Computed values

an N vacancy near the interface of h-BN on monolayer WSe2 (1.9 Å into the h-BN from interface 1, at a site bonded to 3 B) was studied in r2SCAN+rVV10 (remark: one site in one model; one charge is only metastable; includes a wider rearrangement of the stack; not converged with the cell's size; the same calculation in HSE06 missed its lab check), where its transition level above valence band of monolayer WSe2 (+1/0) equals 1.44 eV.

a Se vacancy with added 2 F near the interface of amorphous Al2O3 on monolayer WSe2 (interface 1, 1.6 Å deep in the monolayer WSe2) was studied in HISS (remark: one site in one model; includes a wider rearrangement of the stack; the same calculation in HSE06 missed its lab check), where its transition level above valence band of monolayer WSe2 (0/-1) equals 0.95 eV.